Simulation summary

compound	symmetry	system	method	remark	result
Al	Fm-3m	cleavage through a sheet of Ag on Al sites in the (111) plane, 3.63 Ag per nm² or 1 per 4 primitive cells of the plane, neutral cell, cut between atomic planes 2.30 Å apart	RPBE on rescaled r²SCAN geometries	not checked against measurements	relaxed work of separation W_sep (both surfaces combined) 1.333 J m⁻²
hexagonal Co (cobalt metal)	P6₃/mmc	(0001) cleavage with Y replacing Co atoms at the fracture plane, 4.78 Y atoms/nm² (1 per 4 primitive surface cells), charge-neutral supercell, cleaved between atomic layers 1.98 Å apart	r²SCAN on rescaled PBEsol geometries	not checked against measurements	relaxed work of separation W_sep (both surfaces combined) 1.924 J m⁻²
cubic Cu (copper)	Fm-3m	(111) cleavage with W replacing Cu atoms at the fracture plane, 4.52 W atoms/nm² (1 per 4 primitive surface cells), charge-neutral supercell, cleaved between atomic layers 2.06 Å apart	RPBE on rescaled r²SCAN geometries	not checked against measurements	relaxed work of separation W_sep (both surfaces combined) 2.58 J m⁻²
cubic Ru (elemental ruthenium)	Fm-3m	(100) cleavage, bulk interplanar distance at the cut d = 1.89 Å	r²SCAN	not checked against measurements; r2SCAN probably overstates the clean faces' magnetism	relaxed work of separation W_sep in the 1×1 surface cell (both surfaces combined) 6.50 J m⁻²; rigid decohesion energy (sum over both surfaces, no relaxation) 6.77 J m⁻²; theoretical cohesive strength for rigid-block separation 43.5 GPa; separation δ at maximum traction 0.6 Å; rigid W_sep per broken bond 0.76 eV